Computed values

crystal, symmetry, functional, tuned fraction of short-range exact exchange [%], Wannier function spread (tuning orbital) [Å²]
AgC₃N₄H₂, Pna2₁, an optimally tuned hybrid (PBE-based), 33.0, 1.43
MgBeTe2, I-42d, an optimally tuned hybrid (PBE-based), 40.5, 2.93
4H-PbI₂, P6₃mc, an optimally tuned hybrid (PBE-based), 36.8, 3.57
Ge(TeO₃)₂, P2₁/c, an optimally tuned hybrid (PBE-based), 25.3, 0.92
Sr₃Y₄O₉, R32, an optimally tuned hybrid (PBE-based), 26.6, 1.27
SnC₂O₄, C2/c, an optimally tuned hybrid (PBE-based), 45.6, 1.81
Na₂GeTeO₆, P3̄1c, an optimally tuned hybrid (PBE-based), 30.1, 2.63
wurtzite GaN, -, an optimally tuned hybrid (PBE-based), 22.1, 1.88
Cd₂GeI₆, R3̄m, an optimally tuned hybrid (PBE-based), 32.7, 3.56
SrAl(BO₃)F₂, P6̄2c, an optimally tuned hybrid (PBE-based), 37.0, 0.93
CuIn5S8, F-43m, an optimally tuned hybrid (PBE-based), 24.2, 2.58
Cu₂BeSiTe₄, I4̄2m, an optimally tuned hybrid (PBE-based), 31.0, 3.06
chalcopyrite CuAlS₂, I4̄2d, an optimally tuned hybrid (PBE-based), 26.0, 3.40
4H-ZnSe, -, an optimally tuned hybrid (PBE-based), 35.4, 2.92
ZrSnSe₄, Imm2, an optimally tuned hybrid (PBE-based), 24.8, 5.82
Zn4SeS3, R3m, an optimally tuned hybrid (PBE-based), 35.4, 3.12
Cu₂GaAlS₄, I4̄, an optimally tuned hybrid (PBE-based), 25.5, 3.21
SnS₂, R3̄m, an optimally tuned hybrid (PBE-based), 22.3, 2.37
Ga8O5(BO4)(BO3)3, Cm, an optimally tuned hybrid (PBE-based), 33.6, 0.89
Cu₂MgSiTe₄, I4̄2m, an optimally tuned hybrid (PBE-based), 34.3, 3.05
Zr₃SnO₈, Fmm2, an optimally tuned hybrid (PBE-based), 24.0, 1.33
MgCdSi₂P₄, I4̄, an optimally tuned hybrid (PBE-based), 24.4, 2.89
LaSnSbO₆, P312, an optimally tuned hybrid (PBE-based), 25.6, 0.96
Cd2ZrO4, P4322, an optimally tuned hybrid (PBE-based), 22.9, 1.74
Zn2SnSe4, I-42m, an optimally tuned hybrid (PBE-based), 31.3, 2.68
Lu4Zr3O12, P-1, an optimally tuned hybrid (PBE-based), 25.3, 1.13
4H-ZnS, P6₃mc, an optimally tuned hybrid (PBE-based), 32.5, 2.02
Tl₂MgSnTe₄, I4̄2m, an optimally tuned hybrid (PBE-based), 27.6, 5.51
monoclinic AlNbO₄, -, an optimally tuned hybrid (PBE-based), 26.0, 1.04
SrCdSnSe₄, Ama2, an optimally tuned hybrid (PBE-based), 33.1, 2.47
K4BeAs2, R-3m, an optimally tuned hybrid (PBE-based), 32.7, 3.43
Al₂Ge₂O₇, C2/c, an optimally tuned hybrid (PBE-based), 33.8, 0.86